Computed values

[RPBE] ZnTiSn in P63/mmc (remark: doubtful: it includes the strain energy of another functional's geometry): formation energy = -0.09 eV per atom
[AM05] BiVSe4 in P-6m2 (remark: doubtful: it includes the strain energy of another functional's geometry): formation energy = -0.26 eV per atom